Computed values

SCAN gives SbAlNAs [P3m1, trigonal] (on the lattice of GaAlNAs) a DOS within ~0.2 eV of EF of 0.146 states/eV per atom.